r²SCAN-L gives a Sb-for-Te substitution (site 1 of 2) in hexagonal tin ditelluride (SnTe₂) (P6₃mc) (1/16 substitution) (remark: doubtful: it includes the strain energy of another functional's geometry) an energy of substitution of 0.11 eV.
r2SCAN gives a Se-for-I substitution in rhombohedral Sr₄AuN₂I (R3̄m) (1/4 substitution) an energy of substitution of 1.10 eV.
r²SCAN+SOC gives a Ti-for-vanadium substitution in orthorhombic VRuPtNi intermetallic (Pmmm) (1/8 substitution) (remark: doubtful: it includes the strain energy of another functional's geometry) an energy of substitution of -1.17 eV.
r2SCAN predicts that a Sb-for-Ge substitution (site 3 of 3) in orthorhombic La₂Pt₃AgGe₄ (lanthanum platinum silver germanide) (C222) (1/12 substitution) has an energy of substitution of -0.29 eV.
PET-MAD-S 1.6 (machine-learned potential) gives a Si-for-Al substitution in triclinic MgAu₈Al₂ intermetallic (P1̄) (1/6 substitution) an energy of substitution of 1.26 eV.
HSE06 gives As substituting for Si (site 2 of 3) in La2TiIr3Si4 (C222) (1 in 12) an energy of substitution of 0.30 eV.
r2SCAN predicts that a Co-for-Pt substitution (4-fold site) in trigonal diplatinum silicide (Pt₂Si) (P31m) (1/18 substitution) has an energy of substitution of 0.70 eV.
PBEsol predicts that a Ga-for-Al substitution (site 6 of 6) in trigonal PtNiCu₂Al₆ intermetallic (P3m1) (1/24 substitution) has an energy of substitution of 0.30 eV.
r2SCAN predicts that Pt substituting for Nb in CrB-type NbB (Cmcm) (1 in 14) has an energy of substitution of 2.43 eV.
PBEsol gives Sr substituting for Ba in BaCu2O2 (I41/amd) (1 in 6) (remark: doubtful: it relaxed to a cell whose proportions differ from the given one's by over 8%) an energy of substitution of -0.10 eV.
PBEsol gives a Ni-for-Pt substitution in hexagonal Pt₂B (platinum boride) (P6₃/mmc) (1/16 substitution) an energy of substitution of 0.08 eV.
SCAN+rVV10 gives Sb substituting for P in PH4I (P4/nmm) (1 in 8) (remark: doubtful: it includes the strain energy of another functional's geometry) an energy of substitution of 2.14 eV.
r2SCAN gives Hf substituting for Co (site 1 of 2) in C14 TaCo2 (P63/mmc) (1 in 24) an energy of substitution of 0.72 eV.
HSE06 predicts that an In-for-Ta substitution in tetragonal tantalum monoarsenide (TaAs) (I4₁md) (1/18 substitution) (remark: doubtful: it includes the strain energy of another functional's geometry) has an energy of substitution of 3.90 eV.
TM predicts that Ca substituting for Mg in Mg2YPt9 (P4/mmm) (1 in 4) (remark: doubtful: it includes the strain energy of another functional's geometry) has an energy of substitution of 0.25 eV.
vdW-DF2 predicts that Ba substituting for Ca in CaLaPd5P2 (P4/mmm) (1 in 4) (remark: doubtful: it includes the strain energy of another functional's geometry) has an energy of substitution of 1.23 eV.
PET-OMat-S (machine-learned potential) gives a Se-for-S substitution (site 2 of 3) in orthorhombic Ag₂GeSbS₄ (Pmn2₁) (1/16 substitution) an energy of substitution of 0.00 eV.
PBEsol predicts that a Ta-for-Ti substitution in cubic titanium(IV) sulfide (Fd3̄m) (1/16 substitution) has an energy of substitution of 0.53 eV.
N12 predicts that an As-for-Sn substitution in tetragonal RhSn₂ intermetallic (I4/mcm) (1/16 substitution) (remark: doubtful: it includes the strain energy of another functional's geometry) has an energy of substitution of 0.65 eV.
PBEsol gives a Co-for-Pd substitution in monoclinic FePd₂Ni₇ intermetallic (P2/m) (1/6 substitution) an energy of substitution of -0.11 eV.
r²SCAN+rVV10 predicts that an Al-for-Pb substitution in α-lead(IV) oxide (Pbcn) (1/8 substitution) has an energy of substitution of -3.46 eV.
r²SCAN+rVV10 gives a Bi-for-Nb substitution in ilmenite-type LN (1/8 substitution) an energy of substitution of 7.75 eV.
r²SCAN+rVV10 predicts that Cu substituting for Zn in chalcopyrite ZnSnAs2 (I-42d) (1 in 8) has an energy of substitution of 0.95 eV.
HSE06 gives a Te-for-S substitution in monoclinic CdHg₂SSe₂ (Cm) (1/6 substitution) an energy of substitution of 0.33 eV.